DFT results

With binary-encounter-Bethe (BEB) theory on Hartree-Fock orbitals with an ωB97M-V threshold, we obtain for gaseous ZnF2 (name: zinc difluoride) (remark: not checked against measurements) a σ_max (total electron-impact ionization) of 4.78 Å² and an electron ionization (EI) cross-section peak energy of 128 eV.
With scalar-relativistic CCSD(T), we obtain for the silver–cesium neutral-atom pair in isolation (lowest electronic state found, spin-unrestricted) (remark: unlike r2SCAN's) a net number of unpaired spins at a separation of 0.6 Å of 4.
With ωB97X-D3(BJ), we obtain for gaseous Rh(SiHCl2)(CO)2 a molecular dipole moment of 1.00 D.
With rev-vdW-DF2, we obtain for a bilayer of GaSe-type In2SSe (S-In-In-Se from the bottom) on InSe sliding from AbbA BccB to AbbA CaaC stacking (sites lettered from the bottom, anions in capitals, strained to a common lattice) (remark: not checked against measurements; sensitive to the choice of valence shells) an interlayer binding energy (in AbbA BccB stacking) of 15.83 meV/Å², a sliding barrier (out of AbbA BccB stacking) of 21.67 meV per unit cell, a sliding barrier per area (out of AbbA BccB stacking) of 1.568 meV/Å², a sliding barrier (out of AbbA CaaC stacking) of 19.81 meV per unit cell and a peak interlayer shear stress (out of AbbA BccB stacking) of 341 MPa.
With harmonic transition-state theory on r²SCAN+rVV10//rev-vdW-DF2, we obtain for the reaction SiH4* + Cl* → SiH3* + HCl* on Mo/Si-terminated tetragonal MoSi2(110) (remark: the same calculation in rev-vdW-DF2 missed its lab check on barriers) a base-10 logarithm of the per-site forward rate constant in s⁻¹ at 200 °C and unit coverages of -0.7, a base-10 logarithm of the per-site forward rate constant in s⁻¹ at 300 °C and unit coverages of 1.7, a base-10 logarithm of the per-site forward rate constant in s⁻¹ at 400 °C and unit coverages of 3.4 and a lg(k_rev/s⁻¹) at 300 °C, site-normalised, unit coverages of 12.9.
Calculations on the band of the wag of NH2 bonded to Al and N (one mode per cell) at the reacting site after the step N2H4(g) → N2H3* + H* (at two bonded surface atoms (bare Al and bare N)) on clean AlN(10-10) (1.2 nm² cell) with DFT-PBEsol (remark: not checked against measurements; the product may have lower forms) yield an IIR per cell (E ⊥ surface) of 31 km/mol.
With r²SCAN+rVV10, we obtain for perovskite SrTiO3 with 1 Zr for Ti in 4 formula units ((111) film at 0% biaxial strain, space group P1, pseudocubic axes a ≤ b ≤ c) (remark: not checked against measurements; for one orientation of the dopants; omits the quantum motion that keeps real SrTiO3 non-polar; includes local shifts around the defects) an average polar displacement of Ti along a of 0.044 angstrom, an average polar shift of Ti in the b direction of 0.042 angstrom and an avg. Ti polar shift ∥ c of 0.083 angstrom.
With transition-state theory with Eckart tunneling on ωB97M-V//ωB97X-D3(BJ), we obtain for the gas-phase abstraction Pt(acac)2 + OH → Pt(CH3C(O)CHC(CH2)O)(acac) + H2O (acac: acetylacetonate) (remark: not checked against measurements) a log10 of the high-pressure-limit rate constant (cm³ molecule⁻¹ s⁻¹) at 100 °C of -12.7, a log10 of the high-pressure-limit rate constant (cm³ molecule⁻¹ s⁻¹) at 200 °C of -12.7, a log10 of the high-pressure-limit rate constant (cm³ molecule⁻¹ s⁻¹) at 300 °C of -12.6 and a log10 of the high-pressure-limit rate constant (cm³ molecule⁻¹ s⁻¹) at 400 °C of -12.5.
With optB88-vdW//r²SCAN+rVV10, we obtain for the reaction benzaldehyde → C7H5O* + H* (by C-H scission) on bare Cu(111) (0.88 nm² cell) (remark: not checked against measurements) a ΔEr for forming the adsorbed products from the non-interacting reactants of -0.05 eV.
Calculations on a W substitutional on Ga in GaSb with hybrid DFT (HSE06) yield a minimum W–Sb interatomic distance in charge state +1 of 2.66 angstrom, an off-center displacement of W (charge state +1) of 0.11 angstrom, a minimum W–Sb interatomic distance in charge state 0 of 2.65 angstrom, an off-center displacement of W (charge state 0) of 0.07 angstrom, a minimum W–Sb interatomic distance in charge state -1 of 2.59 angstrom and an off-center displacement of W (charge state -1) of 0.02 angstrom.
With HSE06 on r²SCAN geometries, we obtain for an In atom (bonded to 6 O; 3.54 Å from the defect) at interstitial H (charge -1; as H on metal; nearest metals In at 1.9 Å, In at 2.0 Å, Ga at 3.2 Å, Ga at 3.3 Å and In at 3.3 Å) in amorphous In-Ga-Zn-O (In:Ga:Zn = 2:1:1) (remark: such values missed their lab check, which had only other elements; a learned potential made the glass; usually not the lowest form at this charge) a ¹¹⁵In C_Q of 123 MHz.
Calculations on CH3NC adsorbed on Mo(111) with optB88-vdW//rev-vdW-DF2 (remark: the same calculation in rev-vdW-DF2 missed its lab check) yield an E_f [CH4(g)/NH3(g)/H2(g) reference] of 1.44 eV.
Calculations on orthorhombic Al4Ba7Ge9 (space group Fmm2, No. 42) (r2SCAN structure, axes c < a < b) with r²SCAN + Boltzmann transport with a constant mean free path (remark: not checked against measurements) yield a transverse orbital magnetoresistance Δρ/ρ at Bλ = 100 T nm (averaged over three axes) of 3.6 %, a transverse orbital magnetoresistance Δρ/ρ at Bλ = 1000 T nm (averaged over three axes) of 100 %, an orbital Δρ∥/ρ0 averaged over three axes at Bℓ = 100 T·nm of 1.3 % and an orbital Δρ∥/ρ0 averaged over three axes at Bℓ = 1000 T·nm of 21 %.
With PBE0-D3(BJ)//ωB97X-D3(BJ), we obtain for the electron-induced dipolar dissociation of gaseous SnCl(OH) into Cl⁻ and Sn(OH)⁺ (remark: not checked against measurements) a 0 K thermochemical threshold energy of 7.36 eV.
Calculations on the gas-phase dissociative ionization e⁻ + In(SiCl3)Cl2 → In(SiCl3)Cl + Cl⁺ + 2 e⁻ with B2GP-PLYP-D3(BJ)//ωB97X-D3(BJ) (remark: not checked against measurements) yield a 0 K thermochemical threshold energy of 16.62 eV.
Calculations on oxygen vacancy (V_O) close to the interface between amorphous SiO2 and amorphous InGaZnO4 (model 2) (6.4 Å into the amorphous InGaZnO4 from interface 2, at a site bonded to 2 Ga + 1 In + 1 Zn) with hybrid DFT (HSE06) (remark: one site in one model; one charge is only metastable; the glass itself may hold the carrier; includes a wider rearrangement of the stack; not converged with the cell's size; a lower structure may be missing; this method missed its lab check; includes rebonding) yield a configuration-coordinate difference ΔQ between the +2 and 0 charge states of 24.3 amu^½ Å.
Calculations on gaseous MnI(CO)2 (name: dicarbonyliodomanganese) with ωB97M-V//ωB97X-D3(BJ) (remark: spin-contaminated) yield an E(anion//anion) − E(anion//neutral) of -0.43 eV.
With ωB97M-V//ωB97X-D3(BJ), we obtain for gaseous InMe2(SMe2) (name: (dimethyl sulfide)dimethylindium) (remark: not checked against measurements) an adiabatic electron affinity for forming the anion as weakly bound fragments of 1.04 eV.
Calculations on the reaction MoO2Cl* → MoO2* + Cl* (further dissociation; following MoO2Cl2 → MoO2Cl* + Cl*; the grafted Mo is bonded to one N and one Ti of the surface) on bare TiN(100) (1.16 nm² cell) with r²SCAN+rVV10 (remark: not checked against measurements; other bonds change too) yield a ΔE_rxn of 1.00 eV.
Calculations on diffusion of the Ni self-interstitial along the (111) twin boundary in MnP-type NiSi with RPBE (remark: not checked against measurements) yield an E_seg relative to the same defect in bulk NiSi (negative = bound) of -1.07 eV.
With harmonic transition-state theory on RPBE//rev-vdW-DF2, we obtain for the reaction RuO(cymene)* → RuO* + cymene* on Ru(0001) (cymene: p-cymene) (remark: only an estimate, as no saddle converged) a log10 k_fwd (s⁻¹) at 200 °C of -5.1, a log10 k_fwd (s⁻¹) at 300 °C of -1.9, a log10 k_fwd (s⁻¹) at 400 °C of 0.4 and a lg(k_rev/s⁻¹) at 300 °C, site-normalised, unit coverages of 0.4.
Calculations on a freestanding 0.69 nm (111) film of cubic Al (space group Fm-3m, No. 225) (3 atomic layers, with 7.3 N atoms/nm² adsorbed in an ordered layer on the top face) with PBEsol on rescaled r²SCAN geometries yield a N(EF) per atom of the conductor of 0.392 states/(eV atom).
Calculations on the electron-induced dipolar dissociation of gaseous FeOCl into O⁻ and FeCl⁺ with ωB97M-V//ωB97X-D3(BJ) (remark: not checked against measurements; unsure, as CCSD(T) disagrees; a ground state's spin is unsure) yield a 0 K thermochemical threshold energy of 10.78 eV.
Calculations on AlH(CH3)* dissociation to Al(CH3)* + H* on the IrAl(110) surface exposing both Al and Ir with harmonic transition-state theory on r²SCAN+rVV10//rev-vdW-DF2 (remark: the same calculation in rev-vdW-DF2 missed its lab check on barriers) yield a lg(k_rev/s⁻¹) at 300 °C, site-normalised, unit coverages of 11.1.